Simulation summary

With DFT-r2SCAN, we obtain for TeSe3 (space group P4/mmm) (+1.6% uniaxial strain along [001]) a lowest optical phonon at the zone centre (negative if imaginary) of 62.22 cm⁻¹. Calculations on PtNi5 (space group Cmmm) with BLYP yield a net magnetic moment of 0.6 μB/atom. With PW91, we obtain for BiAsTe2 (space group P3m1) a calculated band gap of 0.0 eV. With rev-vdW-DF2, we obtain for KFe2As2 (space group I4/mmm) (-4.5% uniaxial strain along [110]) a density of states within about 0.2 eV of the Fermi level of 0.775 states/eV per atom, a spin polarisation near the Fermi level of -53.67 % and a largest spin moment on one atom of 0.947 μB. With DFT-PBEsol, we obtain for BaAl2TiO6 (space group P4/mmm) a density of 5.454 g/cm³, a mean distance to the nearest neighbour of 1.978 Å, a lattice constant a of 3.720 Å, a lattice constant c of 7.375 Å and a mean distance from the Ti site to its 12 nearest neighbours of 2.489 Å. With PET-MAD-S 1.6 (machine-learned potential), we obtain for ScZnAlO4 (space group R3m) (-3% biaxial strain in the (0001) plane) an energy relative to the unstrained cell of 20.14 meV/atom and a mean in-plane stress, positive in tension of -10.71 GPa. With MACE-MPA-0 (machine-learned potential), we obtain for La2LuAlO6 (space group R3) a formation energy of -3.4 eV/atom. With PW91, we obtain for Ni4In3Al3 (space group P2/m) (-2.4% uniaxial strain along [100]) a density of states within about 0.2 eV of the Fermi level of 0.318 states/eV per atom. With SevenNet-l3i5+D3(BJ) (machine-learned potential), we obtain for KScZr2O6 (space group Amm2) a volume of 14 Å³/atom. Calculations on GaAs (+3% biaxial strain in the (001) plane, other dimensions held) with Tersoff (force field) yield a lowest optical phonon at the zone centre (negative if imaginary) of 318.8 cm⁻¹. With MACE-MPA-0 (machine-learned potential), we obtain for B2 PtAl a volume of 15 Å³/atom. With DFT-PBEsol, we obtain for Ag2GaFeTe4 (space group I-4) a net magnetic moment of 0.4 μB/atom. Calculations on BiSbSeTe2 (space group C2/m) (+3% biaxial strain in the (100) plane, other dimensions held) with r²SCAN+D3(BJ) (remark: doubtful: the gap is so narrow that the bands may be crossed or inverted) yield a calculated smallest direct gap of 0.057 eV. With PET-OMAD-S (machine-learned potential), we obtain for Ga7AlAs8 (space group Cm) (-1% biaxial strain in the (100) plane) a volume of 22 Å³/atom. Calculations on SnGe3Si2N8 (space group Pm) with PBE+D3 (remark: doubtful) yield a hole mass (harmonic mean over directions) of 1.480 m_e. With PET-MAD-S 1.6 (machine-learned potential), we obtain for Cu3Zn2 (space group R-3m) a formation energy of 0.0 eV/atom.